First-principles data

| crystal | space group | method | remark | result | expt. |
|---|---|---|---|---|---|
| CoFeZr<sub>4</sub>P<sub>2</sub> | Pm, #6 | r²SCAN | - | iron electric field gradient (V<sub>zz</sub>) 4.56 ×10²¹ V/m²; EFG asymmetry parameter η at the Fe site 0.17; cobalt electric field gradient (V<sub>zz</sub>) 1.41 ×10²¹ V/m²; EFG asymmetry parameter η at the Co site 0.91; modulus of the cobalt nuclear quadrupole coupling e²Qq/h 14.3 MHz; max. NQR freq. (Co) 2.80 MHz | - |
| Ba3YSb3 | C2/c | r²SCAN+rVV10 | - | Y–Sb nearest-neighbor distance 3.06 Å; Ba–Sb nearest-neighbor distance 3.33 Å | - |
| CrAl<sub>2</sub>F<sub>9</sub> | P-3m1, #164 | HSE | - | maximum absolute site-projected moment within Cr spheres 2.42 μ_B | - |
| Ba4Ti3O10 | I4/mmm | r²SCAN | - | m<sub>e</sub>* (∥ ab) 0.48 m_e | - |
| MnMgS<sub>2</sub> | R3m, #160 | r²SCAN | - | m<sub>e</sub>* 1.50 m_e | - |
| ZrTiCN | R3m | r²SCAN | - | intensity reflection coefficient at 450 nm 33 %; intensity reflection coefficient at 550 nm 24 %; intensity reflection coefficient at 633 nm 22 %; intensity reflection coefficient at 650 nm 24 % | - |
| La4Co3FeO12 | P-1 | r²SCAN+U | - | mean Bader basin volume V<sub>Bader</sub> of La 17.1 Å3; mean Bader basin volume V<sub>Bader</sub> of Co 7.1 Å3; mean Bader basin volume V<sub>Bader</sub> of Fe 7.0 Å3; mean Bader basin volume V<sub>Bader</sub> of O 11.2 Å3 | - |
| Nb<sub>6</sub>SrO<sub>16</sub> | Amm2, #38 | r²SCAN | - | average partial charge on strontium by Bader partitioning 1.66 e; average partial charge on niobium by Bader partitioning 2.91 e; average partial charge on oxygen by Bader partitioning -1.20 e | - |
| PtRu<sub>6</sub>V<sub>5</sub> | Immm, #71 | r²SCAN | - | V 3d partial density of states at the Fermi level per eV per V atom 0.89; Ru 4d partial density of states at the Fermi level per eV per Ru atom 0.55; Pt 5d partial density of states at the Fermi level per eV per Pt atom 0.54 | - |
| UMo13P9 | P-6m2 | r²SCAN | - | ε<sub>2</sub>^inter(0.5 eV) 113; ε<sub>2</sub>^inter(0.75 eV) 66; ε<sub>2</sub>^inter(1 eV) 54; ε<sub>2</sub>^inter(1.25 eV) 43; ε<sub>2</sub>^inter(1.5 eV) 32; ε<sub>2</sub>^inter(2 eV) 22 | - |
| C<sub>13</sub>H<sub>15</sub>NO<sub>5</sub>S | P-1, #2 | r²SCAN+rVV10 | - | C–H nearest-neighbor distance 1.08 Å; C–O nearest-neighbor distance 1.21 Å; NN C–C separation 1.37 Å; C–N nearest-neighbor distance 1.42 Å; O–S nearest-neighbor distance 1.44 Å | - |
| BaGa2As2O7 | R32 | r²SCAN | - | modulus of rigidity 20.1 GPa; elastic modulus 54.6 GPa; Poisson's ratio ν 0.36; mass per unit volume 4.31 g/cm3; B 63.6 GPa; universal anisotropy 2.0 | - |
| GaIr<sub>4</sub>Zr<sub>2</sub>Si<sub>3</sub> | P-4m2, #115 | r²SCAN | - | density of states at the Fermi level with spin-orbit coupling 0.50 per eV per atom | - |
| Re<sub>2</sub>YbO<sub>8</sub> | P-3m1, #164 | r²SCAN+rVV10 | - | rhenium electric field gradient (V<sub>zz</sub>) 13.5 ×10²¹ V/m²; EFG asymmetry parameter η at the Re site 0.00; modulus of the rhenium nuclear quadrupole coupling e²Qq/h 634 MHz; max. NQR freq. (Re) 190 MHz | - |
| TlSrRhF6 | Imma | r²SCAN | - | Rh–F nearest-neighbor distance 1.97 Å; Sr–F nearest-neighbor distance 2.37 Å; Tl–F nearest-neighbor distance 2.85 Å | - |
| C12H14MgN4O10 | P-1 | HSE | - | calculated minimum vertical gap between the valence and conduction bands 4.85 eV; calculated energy gap including spin-orbit interaction 4.69 eV | - |
| Ca4Mg3In | R-3m | r²SCAN | metallic, and in good metals electrons carry most of the heat | Pugh's ratio B/G 1.75; speed of longitudinal sound waves 4.64 km s⁻¹; shear wave velocity 2.64 km s⁻¹; average sound velocity 2.94 km s⁻¹; T<sub>Debye</sub> 280 K; minimum phonon thermal conductivity 0.57 W/m·K | - |
| Ni<sub>3</sub>Mn | P6<sub>3</sub>/mmc, #194 | r²SCAN | - | J<sub>s</sub> 1.47 T; spin polarisation at the Fermi level -56 % | Ni3Mn (Pm-3m): saturation magnetisation = 1.09 T (0 K, atomically ordered, absolute saturation) |
| PdNiFrF<sub>5</sub> | Imma, #74 | r²SCAN+U | - | mean Bader basin volume V<sub>Bader</sub> of Fr 38.0 Å3; mean Bader basin volume V<sub>Bader</sub> of Ni 8.8 Å3; mean Bader basin volume V<sub>Bader</sub> of Pd 18.0 Å3; mean Bader basin volume V<sub>Bader</sub> of F 13.6 Å3 | - |
| ZnAg<sub>6</sub>Mg<sub>8</sub> | R-3, #148 | r²SCAN | - | Ag 4d partial density of states at the Fermi level per eV per Ag atom 0.026; Zn 3d partial density of states at the Fermi level per eV per Zn atom 0.005 | - |
| LaRhPdSn2 | P21/m | r²SCAN | - | enthalpy of formation -0.85 eV per atom | - |
| Au<sub>2</sub>YCa | Amm2, #38 | r²SCAN | - | L* (CIELAB colour) 80; CIE 1976 a* coordinate -1; b* 10; CIELAB chroma C* 10 | - |
| Ta6AlSi | Pm-3 | r²SCAN | - | real part of the dielectric function at 633 nm 1.1; imaginary dielectric function ε<sub>2</sub>(633 nm) 24 | - |
| W<sub>3</sub>CsBr<sub>3</sub>Cl<sub>4</sub> | P-31c, #163 | r²SCAN+U+rVV10 | - | energy offset between the first and second valence bands 0.00 eV | - |
| Mg2InGa3 | C2/c | r²SCAN | - | spectral extent of optical hyperbolicity 0.00 eV; mean imaginary part of the interband dielectric function from 800 to 2500 nm 105 | - |
| Ag2Zn5 | R-3m | r²SCAN | - | resistivity × MFP, worst axis 11.5 ×10⁻¹⁶ Ω m² | - |
| HfAsS | Immm, #71 | r²SCAN | - | L* (CIELAB colour) 72; CIE 1976 a* coordinate -2; b* 1; CIELAB chroma C* 3 | - |
| BiSnK | P6<sub>3</sub>mc, #186 | r²SCAN shifted to the HSE06 gap + spin-orbit coupling | - | static index of refraction (electronic only) 4.26; high-frequency dielectric constant 18.1; index of refraction at 589 nm 3.83; Δn (long-wavelength limit) 0.977; birefringence value (Δn) at λ = 589 nm 1.180; direct-transition absorption onset at α = 1 × 10⁴ cm⁻¹ 0.25 eV | - |
| Ac<sub>2</sub>GeBr<sub>2</sub> | R-3m, #166 | r²SCAN+rVV10 | - | enthalpy of formation -1.71 eV per atom | - |
| CrRhAsO6 | P-31c | HSE | - | calculated minimum vertical gap between the valence and conduction bands 0.49 eV | - |
| La<sub>11</sub>Ca | P6/mmm, #191 | r²SCAN | - | modulus of rigidity 15.0 GPa; elastic modulus 37.3 GPa; Poisson's ratio ν 0.24; mass per unit volume 5.74 g/cm3; B 23.9 GPa; universal anisotropy 0.18 | - |
| Au<sub>5</sub>Pd<sub>6</sub>Cr | Immm, #71 | r²SCAN | - | average partial charge on chromium by Bader partitioning 1.07 e; average partial charge on palladium by Bader partitioning -0.04 e; average partial charge on gold by Bader partitioning -0.17 e | - |